Simulation summary

| Formula | Symmetry | System | Method | Em(V_Li) along the lowest-barrier path (HSE06) [eV] |
|---|---|---|---|---|
| LiMgZnCoMn2O8 | P43 | ion: Li, by: vacancy, directions: 1 | a search for hops corrected in HSE06 (with a learned potential, which alone relaxed some or all structures) | 3.31 |